DFT results

Task: estimate the optB86b-vdW on r²SCAN geometries result for vanadium diffusion by exchange with a vacancy in rhodium aluminide (RhAl) (space group No. 221) (on the Rh sublattice, in a pair with one Rh vacancy) (remark: the same calculation in r2SCAN missed its lab check; an upper bound).
Answer: E_a for diffusion at constant c_v 3.31 eV

Task: estimate the PBEsol on r²SCAN geometries result for Fe diffusion by exchange with a vacancy in dititanium nitride (Ti₂N) (space group No. 136) (on the Ti sublattice, in a pair with one Ti vacancy) (remark: the same calculation in r2SCAN missed its lab check).
Answer: E_a for diffusion at constant c_v 1.87 eV

Task: estimate the PBEsol on r²SCAN geometries result for Co migration by the vacancy mechanism in IrSi (space group Pnma) (on Si's site, paired with a vacancy of Si, axes b < a < c) (remark: the same calculation in r2SCAN missed its lab check; an upper bound).
Answer: E_a for diffusion at constant c_v 0.44 eV

Task: estimate the PBEsol on r²SCAN geometries result for Ca diffusion by exchange with a vacancy in titanium silicon carbide (Ti₃SiC₂) (space group No. 194) (on the Si sublattice, in a pair with one Si vacancy) (remark: the same calculation in r2SCAN missed its lab check).
Answer: E_a for diffusion at constant c_v 1.06 eV